Simulation summary

Formula, Symmetry, Case, Theory, Orientationally averaged effective hole mass (harmonic average) [m_0], Strain energy [meV per atom], Mean in-plane normal stress in the tension-positive convention [GPa]
smithsonite (ZnCO3), "R-3c, #167", under biaxial strain of +1% in the (0001) plane, PBEsol, 1.662, 1.497, 2.819